Calculated properties

With ωB97M-V/SMD//B3LYP-D4, we obtain for the breaking of the Si-N bond in a cluster model of SiCN, Si(NH2)3-NHSi(CH3)3, on reaction with HF2⁻ in the aqueous phase (with 3 extra explicit water molecules and 1 M etchant, via an associative route) (remark: this method missed its lab check) a ΔG(separated reactants → reactant complex) at 25 °C of 15.4 kJ/mol, a relative Gibbs energy of TS1 (Si-F formation, 25 °C, separated reactants taken as zero) of 30.9 kJ/mol, a G(first intermediate, adduct) − G(separated reactants) at 25 °C of -24.4 kJ/mol, a ΔG of the second intermediate vs. separated reactants (adduct, 25 °C) of 22.3 kJ/mol, a ΔG‡ for H transfer via TS3 measured from the separated reactants at 25 °C of 25.5 kJ/mol and a Gibbs free energy of the third intermediate (adduct) relative to the separated reactants at 25 °C of 0.7 kJ/mol.

With PBE0-D3(BJ)/SMD//B3LYP-D4, we obtain for the aqueous cleavage of the Sn-O bond of Sn(CH3)(OH)2-OSn(OH)2CH3 (a cluster model of a tin-oxo resist) by HF with H3O⁺ (extra explicit H2O: 3, etchant: 1 mol/L, preassociated, pathway: metal binds incoming ligand first) (remark: this method missed its lab check; includes the metal's uptake of water; the metal may hold too few waters; forms with a further bridge, which can be much lower, were left out) a ΔG(separated reactants → reactant complex) at 25 °C of -47.6 kJ/mol, a relative Gibbs energy of TS1 (Sn-F formation, 25 °C, separated reactants taken as zero) of -18.0 kJ/mol, a Gibbs energy with respect to the infinitely separated reactants of the intermediate with the bond intact and a new group other than water coordinated to the metal at 25 °C of -72.0 kJ/mol, a Gibbs energy of the Sn–O cleavage transition state (TS2) at 25 °C measured from the reactants at infinite separation of -32.9 kJ/mol and a G_rel of the product complex (25 °C, reference: infinitely separated reactants) of -52.7 kJ/mol.

With ωB97M-V/SMD//B3LYP-D4, we obtain for the aqueous cleavage of the Si-O bond of Si(CH3)(OH)2-OSiH3 (a cluster model of a low-k organosilicate) by HF with HCl (3 further explicit waters, etchant at 1 mol/L, its parts already together, associative path) (remark: this method missed its lab check) a ΔG(separated reactants → reactant complex) at 25 °C of 14.3 kJ/mol, a Gibbs free energy of the first transition state (Si-F bond formation and 2 H transfers) relative to the separated reactants at 25 °C of 57.8 kJ/mol, a G(first intermediate, adduct) − G(separated reactants) at 25 °C of 24.6 kJ/mol, a free energy of the hydrogen-transfer transition state TS2 with respect to the isolated reactants at 25 °C of 55.4 kJ/mol, a ΔG of the second intermediate vs. separated reactants (adduct, 25 °C) of 43.1 kJ/mol and a free energy of the third transition state (Si-O bond breaking with hydrogen transfer) with respect to the isolated reactants at 25 °C of 51.4 kJ/mol.

Calculations on H3O⁺-assisted hydrolysis of the Zr–N bond of ZrF3-NHZr(OH)3 (a model cluster for the oxidized zirconium nitride surface) in water (hydrolysis in 1 M etchant with 3 extra explicit solvent waters) with PBE0-D3(BJ)/SMD//B3LYP-D4 (remark: this method missed its lab check; includes the metal's uptake of water; the metal may hold too few waters; forms with a further bridge, which can be much lower, were left out) yield a ΔG(separated reactants → reactant complex) at 25 °C of -144.9 kJ/mol, a Gibbs energy of activation Δ‡G from separated reactants (zirconium–nitrogen bond cleavage, T = 25 °C) of -84.2 kJ/mol and a G_rel of the product complex (25 °C, reference: infinitely separated reactants) of -210.4 kJ/mol.

Calculations on the aqueous oxidation of the Si-Si bond of Si(OH)-Si at a corner of a ten-atom cage cut from silicon and capped with H, as on a (111) face (a cluster model of silicon) by peracetic acid (microsolvated by 3 additional H2O, c(etchant) = 1 mol/L, oxidation in multiple steps) with r2SCAN-D4/SMD//B3LYP-D4 (remark: this method missed its lab check) yield a ΔG(separated reactants → reactant complex) at 25 °C of 15.2 kJ/mol, a Gibbs free energy of the first transition state (Si-O bond formation and 2 H transfers) relative to the separated reactants at 25 °C of 64.6 kJ/mol, a G(adduct intermediate) − G(separated reactants) at 25 °C of 65.6 kJ/mol, a ΔG(TS2) vs. separated reactants (Si–O forming, Si–Si and O–O breaking, 25 °C) of 51.6 kJ/mol and a G_rel of the product complex (25 °C, reference: infinitely separated reactants) of -470.1 kJ/mol.

With ωB97M-V/SMD//B3LYP-D4, we obtain for the breaking of the germanium-germanium bond in GeH2(GeH3)-GeH3 (a molecular model of germanium) by the OH⁻ ion in water (1 M etchant, +3 explicit H2O, direct reaction, no adduct formed) (remark: this method missed its lab check) a ΔG(separated reactants → reactant complex) at 25 °C of 33.0 kJ/mol, a G(intermediate) − G(separated reactants) at 25 °C (bond broken, new group on the center) of 82.0 kJ/mol, a free energy of the hydrogen-transfer transition state TS2 with respect to the isolated reactants at 25 °C of 110.6 kJ/mol and a G_rel of the product complex (25 °C, reference: infinitely separated reactants) of 36.5 kJ/mol.

With PBE0-D3(BJ)/SMD//B3LYP-D4, we obtain for the splitting of the Si–O linkage of Si(NH2)3-OSiH3 (a molecular model of silicon oxynitride) by the OH⁻ anion in aqueous media (with 3 extra explicit water molecules and 1 M etchant, via an associative route) (remark: this method missed its lab check) a ΔG(separated reactants → reactant complex) at 25 °C of 30.1 kJ/mol, a Gibbs energy of activation for TS1 measured from the separated reactants (Si-O formation and H transfer, 25 °C) of 66.9 kJ/mol, a G(adduct intermediate) − G(separated reactants) at 25 °C of 22.5 kJ/mol, a Gibbs energy of the Si–O cleavage transition state (TS2) at 25 °C measured from the reactants at infinite separation of 46.6 kJ/mol and a G_rel of the product complex (25 °C, reference: infinitely separated reactants) of -9.9 kJ/mol.

Calculations on the aqueous cleavage of the Si-Si bond of Si(OSiH3)(SiH3)(OH)-SiH3 (a cluster model of silicon with oxygen) by water (3 additional explicit water molecules, pure water, associative mechanism) with PBE0-D3(BJ)/SMD//B3LYP-D4 (remark: this method missed its lab check) yield a ΔG(separated reactants → reactant complex) at 25 °C of 13.4 kJ/mol, a G(first intermediate, adduct) − G(separated reactants) at 25 °C of 80.4 kJ/mol, a ΔG‡ of TS2 (Si–Si scission, 25 °C) measured from the separated reactants of 82.4 kJ/mol, a G_rel of intermediate 2 after bond scission and attachment of a new group to the center (25 °C, reference: separated reactants) of 68.5 kJ/mol and a G_rel of the product complex (25 °C, reference: infinitely separated reactants) of -81.0 kJ/mol.

Calculations on hydrolytic cleavage of the silicon–oxygen bond of the SiO2 model compound Si(OH)3-OSi(OH)3 by H2O in an aqueous medium (3 additional explicit water molecules, pure water, associative mechanism) with ωB97M-V/C-PCM//B3LYP-D4 (remark: this method missed its lab check) yield a ΔG(separated reactants → reactant complex) at 25 °C of -1.8 kJ/mol, a G(adduct intermediate) − G(separated reactants) at 25 °C of 84.5 kJ/mol and a G_rel of the product complex (25 °C, reference: infinitely separated reactants) of 22.2 kJ/mol.

With r2SCAN-D4/SMD//B3LYP-D4, we obtain for hydrolytic cleavage of the tin–oxygen bond of the SnO2 model compound Sn(OH)3-OSn(OH)3 by H2O in an aqueous medium (hydrolyzed in pure water, 4 more waters included explicitly) (remark: this method missed its lab check; includes the metal's uptake of water; the metal may hold too few waters; forms with a further bridge, which can be much lower, were left out) a ΔG(separated reactants → reactant complex) at 25 °C of -88.8 kJ/mol, a Gibbs energy of activation Δ‡G from separated reactants (tin–oxygen bond cleavage, T = 25 °C) of -47.5 kJ/mol and a G_rel of the product complex (25 °C, reference: infinitely separated reactants) of -64.1 kJ/mol.

With LC-ωPBE-D3(BJ)/SMD//B3LYP-D4, we obtain for the breaking of the Si-O bond of Si(OH)3-OH with HF as the aqueous etchant (1 further explicit water, etchant at 1 mol/L, associative path) (remark: this method missed its lab check) a ΔG(separated reactants → reactant complex) at 25 °C of 24.0 kJ/mol, a Gibbs free energy of the first transition state (Si-F bond formation and 2 H transfers) relative to the separated reactants at 25 °C of 82.4 kJ/mol, a G(adduct intermediate) − G(separated reactants) at 25 °C of 23.1 kJ/mol, a Gibbs energy of the Si–O cleavage transition state (TS2) at 25 °C measured from the reactants at infinite separation of 25.5 kJ/mol and a G_rel of the product complex (25 °C, reference: infinitely separated reactants) of -3.5 kJ/mol.

With r2SCAN-D4/SMD//B3LYP-D4, we obtain for the oxidation reaction of GeH2(SiH3)-SiH3 (cluster representation of SiGe) at its Ge–Si bond with the aqueous H2O2/F⁻ system (stepwise oxidation by 1 molar preassociated etchant with 3 added explicit waters) (remark: this method missed its lab check) a ΔG(separated reactants → reactant complex) at 25 °C of 26.4 kJ/mol, a relative Gibbs energy of TS1 (Si-F formation, 25 °C, separated reactants taken as zero) of 45.9 kJ/mol, a Gibbs energy at 25 °C of intermediate 1 (bond not yet cleaved) with respect to the infinitely separated reactants of 39.3 kJ/mol, a Gibbs energy of the Ge–Si cleavage transition state (TS2) at 25 °C measured from the reactants at infinite separation of 58.0 kJ/mol, a ΔG of IM2 relative to isolated reactants at 25 °C (bond broken, vacated site empty) of 53.6 kJ/mol and a Gibbs energy of the third intermediate relative to the separated reactants (with the bond broken and nothing in its place, 25 °C) of 50.8 kJ/mol.

With r2SCAN-D4/SMD//B3LYP-D4, we obtain for the aqueous-phase reaction of H2O with the hydrogen-terminated Si10 cage that cleaves the SiHF-Si bond at an edge site representing the (100) surface (3 additional explicit water molecules, pure water, associative mechanism) (remark: this method missed its lab check) a ΔG(separated reactants → reactant complex) at 25 °C of 25.8 kJ/mol, a Gibbs free energy of the first transition state (Si-O bond formation and 2 H transfers) relative to the separated reactants at 25 °C of 57.6 kJ/mol, a G(first intermediate, adduct) − G(separated reactants) at 25 °C of 51.1 kJ/mol, a ΔG‡ of TS2 (Si–Si scission, 25 °C) measured from the separated reactants of 71.6 kJ/mol, a G_rel of intermediate 2 after bond scission and attachment of a new group to the center (25 °C, reference: separated reactants) of 57.9 kJ/mol and a Gibbs free energy change at 25 °C from the separated reactants to the third transition state (2 H transfers) of 52.7 kJ/mol.

With PBE0-D3(BJ)/SMD//B3LYP-D4, we obtain for the aqueous oxidation of the In-P bond of InCl2(H2O)-PH2 (a cluster model of InP) by Br2 (3 further explicit waters, etchant at 1 mol/L, multistep oxidation) (remark: this method missed its lab check; includes the metal's uptake of water; the metal may hold too few waters) a ΔG(separated reactants → reactant complex) at 25 °C of 10.1 kJ/mol, a Gibbs energy of the intermediate relative to the separated reactants (with the bond whole and no new group other than water on the metal after the oxidant has split, 25 °C) of -155.9 kJ/mol and a G_rel of the product complex (25 °C, reference: infinitely separated reactants) of -234.9 kJ/mol.

Calculations on aqueous Si-O scission with HF as the etching species (Si(OSiH3)(OH)2-OH cluster for SiO2) (with 3 extra explicit water molecules and 1 M etchant, via an associative route) with PBE0-D3(BJ)/SMD//B3LYP-D4 (remark: this method missed its lab check) yield a ΔG(separated reactants → reactant complex) at 25 °C of 12.0 kJ/mol, a Gibbs free energy of the first transition state (Si-F bond formation and 2 H transfers) relative to the separated reactants at 25 °C of 56.0 kJ/mol, a G(first intermediate, adduct) − G(separated reactants) at 25 °C of 41.7 kJ/mol, a free energy of the hydrogen-transfer transition state TS2 with respect to the isolated reactants at 25 °C of 49.1 kJ/mol, a ΔG of the second intermediate vs. separated reactants (adduct, 25 °C) of 21.4 kJ/mol and a Gibbs free energy of the third intermediate (adduct) relative to the separated reactants at 25 °C of 23.4 kJ/mol.

With ωB97M-V/C-PCM//B3LYP-D4, we obtain for the aqueous oxidation of the Si-Si bond of SiH2(OH)-Si(SiH3)(GeH3)2 (a cluster model of SiGe) by HO2⁻ (microsolvated by 3 additional H2O, c(etchant) = 1 mol/L, oxidation in multiple steps) (remark: this method missed its lab check) a ΔG(separated reactants → reactant complex) at 25 °C of -8.7 kJ/mol, a relative Gibbs energy of TS1 (Si-O formation, 25 °C, separated reactants taken as zero) of 16.4 kJ/mol, a G(adduct intermediate) − G(separated reactants) at 25 °C of -7.9 kJ/mol, a Gibbs free energy change from the separate reactants to transition state 2 (Si–O bond formation, Si–Si and O–O bond rupture, H transfer) at 25 °C of 10.5 kJ/mol and a G_rel of the product complex (25 °C, reference: infinitely separated reactants) of -516.9 kJ/mol.

Calculations on the aqueous scission of the aluminum–oxygen bond in Al(OH)F(H2O)-OAl(OH)2(H2O) (a molecular model for Al2O3) by HF in the presence of H3O⁺ (extra explicit H2O: 3, etchant: 1 mol/L, preassociated, pathway: metal binds incoming ligand first) with r2SCAN-D4/SMD//B3LYP-D4 (remark: this method missed its lab check; includes the metal's uptake of water; the metal may hold too few waters; forms with a further bridge, which can be much lower, were left out) yield a ΔG(separated reactants → reactant complex) at 25 °C of -83.6 kJ/mol, a Gibbs energy of activation for TS1 measured from the separated reactants (Al-F formation and H transfer, 25 °C) of -32.7 kJ/mol, a Gibbs energy with respect to the infinitely separated reactants of the intermediate with the bond intact and a new group other than water coordinated to the metal at 25 °C of -96.0 kJ/mol, a Gibbs energy of the Al–O cleavage transition state (TS2) at 25 °C measured from the reactants at infinite separation of -47.4 kJ/mol and a G_rel of the product complex (25 °C, reference: infinitely separated reactants) of -73.2 kJ/mol.

With PBE0-D3(BJ)/SMD//B3LYP-D4, we obtain for the reaction in water in which HO2⁻ oxidizes the Ge-H bond of Ge(SiH3)(OH)2-H (a molecular model of SiGe) (+3 explicit H2O, 1 M etchant, 1-step oxidation) (remark: this method missed its lab check) a ΔG(separated reactants → reactant complex) at 25 °C of 8.2 kJ/mol, a ΔG‡ relative to separated reactants (Ge-O and H-O forming, Ge-H and O-O breaking, 25 °C) of 86.4 kJ/mol and a G_rel of the product complex (25 °C, reference: infinitely separated reactants) of -370.2 kJ/mol.

With LC-ωPBE-D3(BJ)/SMD//B3LYP-D4, we obtain for the aqueous cleavage of the Ti-O bond of Ti(OH)3-OSi(OH)3 (a cluster model of a silicate of Ti) by water (hydrolyzed in pure water, 3 more waters included explicitly) (remark: this method missed its lab check; includes the metal's uptake of water; the metal may hold too few waters; forms with a further bridge, which can be much lower, were left out) a ΔG(separated reactants → reactant complex) at 25 °C of 3.8 kJ/mol, a Gibbs energy of activation Δ‡G from separated reactants (titanium–oxygen bond cleavage, T = 25 °C) of 32.6 kJ/mol and a G_rel of the product complex (25 °C, reference: infinitely separated reactants) of 21.8 kJ/mol.

Calculations on hydrolytic cleavage of the indium–oxygen bond of the In2O3 model compound In(OH)2(H2O)-OIn(OH)2(H2O) by H2O in an aqueous medium (hydrolyzed in pure water, 3 more waters included explicitly) with PBE0-D3(BJ)/SMD//B3LYP-D4 (remark: this method missed its lab check; includes the metal's uptake of water; the metal may hold too few waters; forms with a further bridge, which can be much lower, were left out) yield a ΔG(separated reactants → reactant complex) at 25 °C of -34.3 kJ/mol, a Gibbs energy of activation Δ‡G from separated reactants (indium–oxygen bond cleavage, T = 25 °C) of 0.0 kJ/mol and a G_rel of the product complex (25 °C, reference: infinitely separated reactants) of -6.0 kJ/mol.

With r2SCAN-D4/SMD//B3LYP-D4, we obtain for the aqueous cleavage of the Si-N bond of Si(OH)3-N(CH3)2 (a cluster model of SiCN) by HF2⁻ (3 further explicit waters, etchant at 1 mol/L, associative path) (remark: this method missed its lab check) a ΔG(separated reactants → reactant complex) at 25 °C of -24.1 kJ/mol, a relative Gibbs energy of TS1 (Si-F formation, 25 °C, separated reactants taken as zero) of 4.0 kJ/mol, a G(adduct intermediate) − G(separated reactants) at 25 °C of -46.6 kJ/mol, a free energy of the second transition state (Si–N bond breaking and hydrogen transfer) with respect to the isolated reactants at 25 °C of -44.4 kJ/mol and a G_rel of the product complex (25 °C, reference: infinitely separated reactants) of -83.7 kJ/mol.

With ωB97M-V/SMD//B3LYP-D4, we obtain for Si-O bond breaking (Hf silicate cluster: Si(OH)3-OHf(OH)3, attacking species: H2O, assisting species: H3PO4, solvent: water) (with 3 extra explicit water molecules and 1 M etchant, via an associative route) (remark: this method missed its lab check; includes the metal's uptake of water; the metal may hold too few waters; forms with a further bridge, which can be much lower, were left out) a ΔG(separated reactants → reactant complex) at 25 °C of -81.0 kJ/mol, a Gibbs energy of activation for TS1 measured from the separated reactants (Si-O formation and H transfer, 25 °C) of 3.9 kJ/mol, a G(first intermediate, adduct) − G(separated reactants) at 25 °C of -1.8 kJ/mol, a free energy of the hydrogen-transfer transition state TS2 with respect to the isolated reactants at 25 °C of 5.6 kJ/mol, a ΔG of the second intermediate vs. separated reactants (adduct, 25 °C) of 0.8 kJ/mol and a G_rel of the product complex (25 °C, reference: infinitely separated reactants) of -73.1 kJ/mol.

Calculations on the breaking of the Si-O bond in a cluster model of SiO2, Si(OH)3-OSiH3, on reaction with HF2⁻ in the aqueous phase (with 4 extra explicit water molecules and 1 M etchant, via an associative route) with LC-ωPBE-D3(BJ)/SMD//B3LYP-D4 (remark: this method missed its lab check) yield a ΔG(separated reactants → reactant complex) at 25 °C of 14.3 kJ/mol, a Gibbs energy of activation for TS1 measured from the separated reactants (Si-F formation and H transfer, 25 °C) of 57.1 kJ/mol, a G(adduct intermediate) − G(separated reactants) at 25 °C of 35.1 kJ/mol, a free energy of the second transition state (Si–O bond breaking and hydrogen transfer) with respect to the isolated reactants at 25 °C of 55.4 kJ/mol and a G_rel of the product complex (25 °C, reference: infinitely separated reactants) of 15.5 kJ/mol.

Calculations on the aqueous cleavage of the Si-C bond of Si(OH)3-CH2OH (a cluster model of a low-k film, as made or after a plasma) by water (3 further explicit waters, in pure water, associative path) with r2SCAN-D4/SMD//B3LYP-D4 (remark: this method missed its lab check) yield a ΔG(separated reactants → reactant complex) at 25 °C of 5.0 kJ/mol, a G(adduct intermediate) − G(separated reactants) at 25 °C of 70.2 kJ/mol, a Gibbs energy of the Si–C cleavage/H-transfer transition state (TS2) at 25 °C measured from the reactants at infinite separation of 159.7 kJ/mol and a G_rel of the product complex (25 °C, reference: infinitely separated reactants) of -113.3 kJ/mol.